Computed values

With DFT-r2SCAN, we obtain for the 193Ir Mössbauer spectrum of F6IrRb2 [P-3m1] a δ_IS (Ir, rel. to Ir metal) of -1.60 mm/s.
With DFT-r2SCAN, we obtain for the 193Ir Mössbauer spectrum of SrNiIrGe2 [I-4m2] a δ_IS (Ir, rel. to Ir metal) of -0.01 mm/s.
With DFT-r2SCAN, we obtain for the 193Ir Mössbauer spectrum of Ir2RuY5 [Pbam] a δ_IS (Ir, rel. to Ir metal) of 2.31 mm/s.
With DFT-r2SCAN, we obtain for the 193Ir Mössbauer spectrum of CaIr2TiZr [I-4m2] a δ_IS (Ir, rel. to Ir metal) of 2.82 mm/s.
Calculations on the 193Ir Mössbauer spectrum of AsIrMnO6 [P-31c] with DFT-r2SCAN yield a δ_IS (Ir, rel. to Ir metal) of -0.32 mm/s.
With DFT-r2SCAN, we obtain for the 193Ir Mössbauer spectrum of Ir2La5Sn2 [Cmce] a δ_IS (Ir, rel. to Ir metal) of 2.49 mm/s.
With DFT-r2SCAN, we obtain for the 193Ir Mössbauer spectrum of IrNi2Sc [P4/mmm] a δ_IS (Ir, rel. to Ir metal) of 1.13 mm/s.
Calculations on the 193Ir Mössbauer spectrum of IrO6SbSr [P-31c] with DFT-r2SCAN yield a δ_IS (Ir, rel. to Ir metal) of -0.04 mm/s.
With DFT-r2SCAN, we obtain for the 193Ir Mössbauer spectrum of Ir2MgZr2 [Immm] a δ_IS (Ir, rel. to Ir metal) of 1.64 mm/s.
Calculations on the 193Ir Mössbauer spectrum of Mg2MnIrO6 [R3] with DFT-r2SCAN yield a δ_IS (Ir, rel. to Ir metal) of -0.66 mm/s.
With DFT-r2SCAN, we obtain for the 193Ir Mössbauer spectrum of BaIrSi [Cmce] a δ_IS (Ir, rel. to Ir metal) of 0.85 mm/s.
Calculations on the 193Ir Mössbauer spectrum of IrLa2Mg4Rh [Amm2] with DFT-r2SCAN yield a δ_IS (Ir, rel. to Ir metal) of 1.78 mm/s.
With DFT-r2SCAN, we obtain for the 193Ir Mössbauer spectrum of IrLa2Sn2 [C2/m] a δ_IS (Ir, rel. to Ir metal) of 0.81 mm/s.
Calculations on the 193Ir Mössbauer spectrum of In4IrPtSr2 [Amm2] with DFT-r2SCAN yield a δ_IS (Ir, rel. to Ir metal) of 0.11 mm/s.
Calculations on the 193Ir Mössbauer spectrum of MnFeIr2 [P4/mmm] with DFT-r2SCAN yield a δ_IS (Ir, rel. to Ir metal) of 0.52 mm/s.
With DFT-r2SCAN, we obtain for the 193Ir Mössbauer spectrum of RbPuIrO6 [C2/m] a δ_IS (Ir, rel. to Ir metal) of 0.40 mm/s.
Calculations on the 193Ir Mössbauer spectrum of Y2FeIrO7 [Imma] with DFT-r2SCAN yield a δ_IS (Ir, rel. to Ir metal) of -0.11 mm/s.
With DFT-r2SCAN, we obtain for the 193Ir Mössbauer spectrum of CaIrMg2 [Pnma] a δ_IS (Ir, rel. to Ir metal) of 1.41 mm/s.
Calculations on the 193Ir Mössbauer spectrum of CoCuIrTa [F-43m] with DFT-r2SCAN yield a δ_IS (Ir, rel. to Ir metal) of 1.28 mm/s.
Calculations on the 193Ir Mössbauer spectrum of Ge4IrLa2Ni3 [P4mm] with DFT-r2SCAN yield a δ_IS (Ir, rel. to Ir metal) of 0.56 mm/s.
With DFT-r2SCAN, we obtain for the 193Ir Mössbauer spectrum of InIrSb [F-43m] a δ_IS (Ir, rel. to Ir metal) of -0.37 mm/s and an iridium quadrupole splitting Δ of 0.00 mm/s.
With DFT-r2SCAN, we obtain for the 193Ir Mössbauer spectrum of In5IrYb [P4/mmm] a δ_IS (Ir, rel. to Ir metal) of -0.68 mm/s.
With DFT-r2SCAN, we obtain for the 193Ir Mössbauer spectrum of LaIrAl [Pnma] a δ_IS (Ir, rel. to Ir metal) of 1.05 mm/s.
With DFT-r2SCAN, we obtain for the 193Ir Mössbauer spectrum of Ba3SmIr2O9 [P63/mmc] a δ_IS (Ir, rel. to Ir metal) of -0.32 mm/s.